DFT-HSE06 run on diamond cubic Si [Fd-3m], N-C pair (N(i)–C(i)), charge 0, spin 1/2, about Cs symmetry, nucleus: Si with 4 Si at 2.32 to 2.36 Å, 3.42 Å from the atom with the most spin, mean of 2 alike (remark: the isotropic part lacks core polarization) finished: ²⁹Si a_iso = -32.2 MHz, b(²⁹Si) (A∥ = a + 2b) = -4.77 MHz